At the rev-vdW-DF2 level, VSn3S7Se (P3m1) shows a lattice constant a of 3.622 Å, a lattice constant c of 23.39 Å, a density of 4.438 g/cm³ and a mean distance to the nearest neighbour of 2.553 Å.

According to r²SCAN, Ni8Ge3Si (Pmm2) (-1.5% uniaxial strain along [010]) has a lattice constant a of 3.969 Å, a lattice constant b of 4.936 Å, a lattice constant c of 6.867 Å, a density of 8.834 g/cm³, a mean distance to the nearest neighbour of 2.336 Å and a shortest distance from Ge to its first shell of neighbours of 2.282 Å.

According to PBE, hexagonal PdNiSi (P-62m) (biaxially strained by -1% in the (11-20) plane) has a lattice constant a of 6.128 Å, a lattice constant c of 3.467 Å, a density of 8.447 g/cm³, a mean distance to the nearest neighbour of 2.370 Å, a shortest distance from Si to its first shell of neighbours of 2.320 Å and a longest distance from Si to its first shell of neighbours of 2.578 Å.

At the PBEsol level, In2Ga3PAs4 (R3m) shows a lattice constant a of 4.095 Å, a lattice constant c of 50.24 Å, a density of 5.253 g/cm³, a mean distance to the nearest neighbour of 2.458 Å, a shortest distance from Ga to its first shell of neighbours of 2.353 Å and a longest distance from Ga to its first shell of neighbours of 2.490 Å.